BaLiPaTe3 (P2_1/m, monoclinic) / r²SCAN+rVV10 / volume magnetization μ_0M: 0.11 T / spin polarization at E_F: 32 %
ordered Ba0.25Sr1.75CuCoO6 (Cm, monoclinic) / r²SCAN+U / volume magnetization μ_0M: 0.30 T / spin polarization at E_F: -52 %
Ga2MnPt9 (P4/mmm, tetragonal) / r²SCAN / volume magnetization μ_0M: 0.30 T / spin polarization at E_F: 19 %
CuO8S2Tl (P-3, trigonal) / r²SCAN+U / volume magnetization μ_0M: 0.14 T
Sc10RuPd3 (P63/mmc) / r²SCAN / volume magnetization μ_0M: 0.036 T / spin polarization at E_F: -13 %
Co6FeMn (Amm2, orthorhombic) / r²SCAN / volume magnetization μ_0M: 2.27 T / spin polarization at E_F: -59 %
Br6Fr3U (P2_1/c, monoclinic) / r²SCAN+U / volume magnetization μ_0M: 0.073 T
CuNi2Pt5Y2 (P4/mbm, tetragonal) / r²SCAN / volume magnetization μ_0M: 0.095 T / spin polarization at E_F: -44 %